| Compound | Symmetry | Theory | Remark | Formation energy [eV/atom] | measured |
|---|---|---|---|---|---|
| LaMn₄Sn₂ | I4/mcm | DFT-PBE | - | 0.00 | - |
| Mg₃CuO₄ | C2/m | DFT-PBEsol | - | -2.20 | - |
| Ta₃AlC₂ MAX phase | - | AM05 | - | -0.62 | - |
| Be3Al | P-6m2 | DFT-PBEsol | - | 0.34 | - |
| MoCoCu₂ | Amm2 | SevenNet-0 (machine-learned potential) | - | 0.19 | - |
| Ga₅InN₆ | C2/m | DFT (LDA) | doubtful: it includes the strain energy of another functional's geometry | -0.26 | - |
| SnGe₂SiO₈ | Cmm2 | MACE-MPA-0+D3(BJ) (machine-learned potential) | - | -2.09 | - |
| Zn2SSe | P-4m2 | PBE+D3 | doubtful: it includes the strain energy of another functional's geometry | -0.78 | - |
| TaNbC | P3m1 | DFT-PBE | - | -0.61 | - |
| InGaPAs | P-4m2 | r2SCAN+SOC | doubtful: it includes the strain energy of another functional's geometry | -0.40 | - |
| In₄SeS₃ | P3m1 | PBE+D3(BJ) | - | -0.55 | - |
| post-perovskite gallium oxide | - | DFT-PBE | - | -1.57 | Ga2O3 (C2/m): formation enthalpy -256 kcal/mol |